Simulation summary

[PBEsol on rescaled r²SCAN geometries] diplatinum silicide [I4/mmm], freestanding 1.22 nm thick membrane with (112) surface orientation, made, 6 atomic layers, 300 K, current along [11-1] (remark: not checked against measurements): ballistic conductance per width = 8.61 G₀/nm, ballistic conductance per cross-sectional area = 0.548 ×10¹⁵ S/m², ratio to the bulk's ballistic conductance per area = 0.674, ratio to the bulk's conductivity (at the same constant relaxation time) = 0.541
[RPBE on rescaled r²SCAN geometries] Cu3Al [Pmmn], freestanding 0.63 nm thick membrane with (100) surface orientation, made, with the a axis shorter than b, 3 atomic layers, 300 K, current along [010] (remark: not checked against measurements): ballistic conductance per width (Fermi level shifted by -0.2 eV) = 8.90 G₀/nm, ballistic conductance per width (Fermi level shifted by -0.1 eV) = 9.02 G₀/nm, ballistic conductance per width (Fermi level shifted by +0.1 eV) = 8.85 G₀/nm, ballistic conductance per width (Fermi level shifted by +0.2 eV) = 8.84 G₀/nm
[PBEsol on rescaled r²SCAN geometries] CoSi [P213], free-standing 0.62 nm thick (110) film, 12 atomic layers, both faces Si-terminated and cut 0.58 Å above the next Co/Si layer, with 3.7 O atoms/nm² adsorbed in an ordered layer on the top face, 300 K, current along [001] (remark: not checked against measurements; functionals differ widely on its moments): ballistic conductance per width = 2.47 G₀/nm, ballistic conductance per cross-sectional area = 0.308 ×10¹⁵ S/m², ratio to the bulk's ballistic conductance per area = 4.07, ratio to the bulk's conductivity (at the same constant relaxation time) = 3.03, share of the ballistic conductance in the majority spin channel = 52 %, ratio to the clean film's ballistic conductance (along the same crystal direction) = 0.640
[r2SCAN] tantalum(III) nitride [P-6m2], freestanding 0.72 nm thick membrane with (0001) surface orientation, made, 5 atomic layers, both faces Ta-terminated, with 6.7 F atoms/nm² adsorbed in an ordered layer on the top face, 300 K, current along [1-100] (remark: not checked against measurements; magnetic here, unlike the bulk, perhaps spuriously; functionals differ widely on its moments; not relaxed again in its lowest spin state; another spin state competes): ballistic conductance per width = 4.05 G₀/nm, ballistic conductance per cross-sectional area = 0.435 ×10¹⁵ S/m², ratio to the bulk's ballistic conductance per area = 12.2, ratio to the bulk's conductivity (at the same constant relaxation time) = 11.7, share of the ballistic conductance in the majority spin channel = 27 %, ratio to the clean film's ballistic conductance (along the same crystal direction) = 0.683
[RPBE on rescaled r²SCAN geometries] titanium disilicide [Fddd], freestanding 2.98 nm thick membrane with (001) surface orientation, made, with a the shortest axis and c the longest, 14 atomic layers, with 5.1 F atoms/nm² adsorbed in an ordered layer on the top face, 300 K, current along [1-10] (remark: not checked against measurements): ballistic conductance per width (Fermi level shifted by -0.2 eV) = 20.1 G₀/nm, ballistic conductance per width (Fermi level shifted by -0.1 eV) = 19.3 G₀/nm, ballistic conductance per width (Fermi level shifted by +0.1 eV) = 16.7 G₀/nm, ballistic conductance per width (Fermi level shifted by +0.2 eV) = 16.8 G₀/nm